When the band of the symmetric In-O stretch of OH bonded to In and Zr (mixed with the Zr-O stretch of OH bonded to In and Zr; antisymmetric Zn-O stretch of O bonded to two Zn and Zr; one mode per cell) at the reacting site after the step O-ZrCl3* + H2O → O-ZrCl2(OH)* + HCl (earlier: ZrCl4 binds at O-H and loses Cl as HCl) on amorphous InGaZnO$_4$ surface model (OH coverage = 6.9 nm⁻²) (computational cell 1.2 nm² in area) is calculated with PBEsol (remark: not checked against measurements; one small patch, and a learned potential made the glass; other bonds also changed, which the equation doesn't show; the product may have lower forms; less sure, as it couples to atoms that were held), the out-of-plane IR intensity per cell is 7.7 km/mol.

We ran r2SCAN ΔSCF on r2SCAN+rVV10 geometries on a Cl atom (in Cl4Nb; bonded to Nb, and to Hf of the surface; one of 3 alike) of reacted NbCl5 (split into Cl4Nb (on Hf and O) and Cl (on Hf)) on clean monoclinic HfO$_2$($\bar{1}$11) surface (adsorbed at a surface density of 0.76 × 10¹⁴ per cm²) (remark: not checked against measurements; other products may be lower) and found that its ΔBE Cl 2p3/2 vs. gaseous NbCl$_5$ reference averaged over 5 Cl atoms bonded to Nb is -1.91 eV, its initial-state contribution to the Cl 2p3/2 XPS shift relative to Cl bonded to Nb in the isolated NbCl$_5$ molecule, averaged over 5 such atoms is -0.89 eV and its final-state effect on the Cl 2p3/2 BE shift, referenced to Cl bonded to Nb in the gas-phase NbCl$_5$ molecule (average of 5 such atoms) is -1.02 eV.

When a free-standing (111) slab, 0.49 nm thick, of ScAl [Pm$\bar{3}$m] (5-atomic-layer slab, Al termination on both surfaces, 300 K, current ∥ [10$\bar{1}$]) is calculated with r2SCAN (remark: not checked against measurements; partly reconstructed from the ideal cut; magnetic here, unlike the bulk, perhaps spuriously; functionals differ widely on its moments), the ballistic conductance per width G/W at -0.2 eV relative to the Fermi level is 2.31 G₀/nm, the ballistic conductance per width G/W at -0.1 eV relative to the Fermi level is 2.61 G₀/nm, the ballistic conductance per width G/W at +0.1 eV relative to the Fermi level is 2.91 G₀/nm and the ballistic conductance per width G/W at +0.2 eV relative to the Fermi level is 3.45 G₀/nm.

When the gas-phase abstraction TaH3Cp2 + F → TaH2Cp2 + HF is calculated with PBE0-D3(BJ)//ωB97X-D3(BJ) (remark: the same calculation in ωB97M-V missed its lab check on transition metals' reaction enthalpies; strong spin-orbit coupling is left out), the enthalpy of reaction at 298 K is -293.6 kJ/mol.

When As on Te's site in zinc-blende CdTe [F-43m] (net spin 1 μB at charge 0 and 0 μB at charge -1) is calculated with HSE06 + one-dimensional multiphonon theory (remark: one charge is never the lowest (negative U); from an extrapolated curve; near or past the s-wave limit, so it only shows fast capture; such values missed their lab check badly, and real capture can be far faster), the hole capture cross-section σ$_p$ at 300 K via direct multiphonon emission, defect charge q = -1 before capture is 1.7e-12 cm², the hole capture cross-section σ$_p$ at 150 K via direct multiphonon emission, defect charge q = -1 before capture is 3.9e-12 cm², the hole capture cross-section σ$_p$ at 450 K via direct multiphonon emission, defect charge q = -1 before capture is 1e-12 cm², the hole capture coefficient C$_p$ at 300 K by direct multiphonon capture, initial charge state -1 is 2.3e-05 cm³/s and the apparent activation energy E$_σ$ for hole capture at charge -1, from the cross-section near 300 K is -0.03 eV.

When an O atom (neighbours Ga at 1.86 Å (which has 4 O), Ga at 1.99 Å (3 O), Ga at 2.15 Å (5 O), Ga at 2.20 Å (5 O); 3.99 Å from the defect) at an O vacancy holding one H (charge 0; as H on metal; the missing O was bonded to 2 Ga and 1 Zn; nearest metals Ga at 1.6 Å, Zn at 2.1 Å, Ga at 2.8 Å, Ga at 3.1 Å and Ga at 3.2 Å) in a-GaZnO (Ga:Zn = 5:1) is calculated with r2SCAN (remark: a learned potential made the glass; this form is never the stable one in HSE06), the atomic s spin population ρ$_s$ in the PAW sphere is 0.009 electrons and the p-projected spin density integrated over the atomic PAW sphere is 0.047 electrons.

We ran harmonic transition-state theory on RPBE//rev-vdW-DF2 on CCHCHCC* → CHCHC* + C2* on the Sc/Si-terminated ScSi(010) surface (lattice parameters c < a < b) and found that its log10 of the rate constant of the forward reaction in s⁻¹ at 200 °C is 2.7, its log10 of the rate constant of the forward reaction in s⁻¹ at 300 °C is 4.5, its log10 of the rate constant of the forward reaction in s⁻¹ at 400 °C is 5.8 and its 300 °C reverse rate constant per site at unit coverages, log10(k/s⁻¹) is 1.6.

When a short-circuited Pt(111)/Hf$_{0.5}$Zr$_{0.5}$O$_2$(111)/Pt(111) capacitor with the film in the ferroelectric Pca2_1 phase (6 cation planes thick, ordered alloy, fcc Pt strained to fit the film, abrupt single-domain model, polarization counted from cubic fluorite, with Si in place of all the outermost cations at its top interface, polarized toward the top interface, planes counted from the interface that the polarization points away from) is calculated with r2SCAN+rVV10 (remark: not checked against measurements; an electrode reconstructed), the out-of-plane polar off-centering of cations relative to anions in cation plane 1 is 0.10 angstrom, the out-of-plane polar off-centering of cations relative to anions in cation plane 2 is 0.15 angstrom, the out-of-plane polar off-centering of cations relative to anions in cation plane 3 is 0.14 angstrom, the out-of-plane polar off-centering of cations relative to anions in cation plane 4 is 0.15 angstrom, the out-of-plane polar off-centering of cations relative to anions in cation plane 5 is 0.16 angstrom and the out-of-plane polar off-centering of cations relative to anions in cation plane 6 is 0.18 angstrom.

When aqueous acid attack by H$_3$O⁺ on cluster-modeled GeO$_2$ (Ge(OH)$_3$-OGe(OH)$_3$) with hydrolytic Ge-O bond rupture (without additional explicit water molecules, etchant 1 mol L⁻¹, associative route) is calculated with ωB97M-V/SMD//B3LYP-D4 (remark: this method missed its lab check; with so few waters the barrier may be far off), the electronic part (gas phase) of the Gibbs activation barrier at 25 °C is 16.5 kJ/mol, the implicit solvation contribution to the free energy barrier at 25 °C is 37.0 kJ/mol, the ZPE contribution to ΔG‡ at 25 °C is 0.9 kJ/mol, the thermal contribution to the activation enthalpy (excluding zero-point energy) at 25 °C is -1.4 kJ/mol and the entropic contribution (−TΔS‡) to the Gibbs free energy of activation at 25 °C is 3.6 kJ/mol.

We ran PBEsol on r2SCAN geometries on Rh migration by the vacancy mechanism in MoSi2 [I4/mmm] (starting from Rh on Si's site and a vacancy of Si, whose lowest pair has Rh moved to Mo's site) (remark: not checked against measurements; an upper bound; activation energies built on it missed their lab check) and found that its E$_m$ in the (001) plane is 1.24 eV and its upper bound on the migration barrier for three-dimensional diffusion is 3.24 eV.

We ran rev-vdW-DF2 on the bond scission of adsorbed Al(CH$_3$)I$_2$ that gives Al(CH$_3$)I* and I* on molybdenum (110) (remark: this method missed its lab check; a bond is so stretched that an adsorbate may be little more than its pieces; a pose with a barely broken bond is lower) and found that its E$_{TS}$ − E$_{IS}$, with the adsorbed reactant as initial state is 0.16 eV.

When randomly placed interstitial C atoms in RhSi [Pnma] (6.0 per 100 lattice sites) is calculated with r2SCAN on PBEsol geometries (remark: the interstitials may not be on their most stable site; a cell changed shape, which a film might not allow), the approx. Si share of PDOS(E$_F$) is 12 %, the approx. Rh share of PDOS(E$_F$) is 81 % and the approx. C share of PDOS(E$_F$) is 7 %.

We ran r2SCAN+rVV10//rev-vdW-DF2 on the reaction Zr(N(CH3)2)2* → Zr(CH3NCH2)(N(CH3)2)* + H* on Al-terminated D023-ZrAl3(110) (remark: the same calculation in rev-vdW-DF2 missed its lab check; the barrier may be too low, as DFT didn't follow the whole path) and found that its E$_{TS}$ − E$_{IS}$, with the adsorbed reactant as initial state is 0.59 eV.

When EtOH adsorbed on α-quartz SiO2(0001) with 9.7 F per nm² (undissociated, 0.70 molecules/nm²) is calculated with r2SCAN+rVV10, the length of the shortest adsorbate-to-surface O-Si bond is 2.07 angstrom, the closest H···F hydrogen-bonding contact, adsorbate O-H as donor is 2.02 angstrom, the largest C-O bond length change upon adsorption is 0.028 angstrom and the largest C-H bond length change upon adsorption is -0.010 angstrom.

When the product complex of the gas-phase protolysis InCp + HCl → InCl + CpH (total electron spin 0) is calculated with ωB97X-D3(BJ), the r_In–C (bond cleaved in the reaction) is 3.15 angstrom, the bond order (Mayer) of the In–C bond broken on going from reactants to products is 0.23, the r_H–Cl (bond cleaved in the reaction) is 5.23 angstrom, the bond order (Mayer) of the H–Cl bond broken on going from reactants to products is 0.00, the In–Cl distance (bond formed in the reaction) is 2.43 angstrom and the Mayer bond order (MBO) of the In–Cl bond created during the reaction is 0.85.

We ran LAK on r2SCAN geometries on an O atom (bonded to 3 Ga; 3.37 Å from the defect) at interstitial H (charge -1; as a hydroxyl; nearest metals Ga at 2.4 Å, Zn at 2.7 Å, Ga at 2.7 Å, Ga at 3.0 Å and Zn at 3.1 Å) in a-GaZnO (Ga:Zn = 2:1) (remark: such values missed their lab check; a learned potential made the glass; metals trap two of the electrons) and found that its ¹⁷O quadrupolar coupling constant C_Q is 5.34 MHz.